Calculated properties

| Formula | Symmetry | Case | Functional | Result |
|---|---|---|---|---|
| InGaN2 | P-4m2 | +3% uniaxial strain along [001] | GFN1-xTB (tight binding) | cell volume per atom 15 Å³/atom |
| hafnium(IV) telluride | P3̄m1 | - | rev-vdW-DF2 | density of states within about 0.2 eV of the Fermi energy 0.234 states/eV per atom; ⟨vF⟩ 4.135 10⁵ m/s; Voigt–Reuss–Hill shear modulus 20.39 GPa; VRH-averaged elastic modulus E 49.24 GPa; c11 78.61 GPa; c12 15.79 GPa |